DFT results

compound & system & theory & remark & lower limit of log10 of the uptake rate on Ru(0001) over that on SiOCH (250 °C) & lower limit of log10 of the uptake rate on Ru(0001) over that on SiOCH (350 °C) & upper limit of log10 of the uptake rate on Ru(0001) over that on SiOCH (250 °C) & upper limit of log10 of the uptake rate on Ru(0001) over that on SiOCH (350 °C) \\
\hline
clean Ru(0001) vs. methylated amorphous SiO$_{2}$ as a proxy for SiOCH, with Si-CH$_{3}$ and OH densities of 2.8 and 1.4 nm⁻² & initial uptake of tricarbonyl(2,3-dimethylbutadiene)ruthenium with no inhibitor, under 10 Pa of precursor & transition-state theory on r2SCAN+rVV10 (no better than guessing on published processes) & this method missed its lab check on sticking probabilities; first steps on ideal surfaces, not a film's selectivity; one patch of a glass that a learned potential made; the limits are for a further step that takes 1 s or no time; the slab may have a lower form; this approach missed its lab check on selectivity; uptake on Ru(0001) may be too high; uptake on SiOCH may be too low & 12.0 & 11.1 & 13.6 & 13.7 \\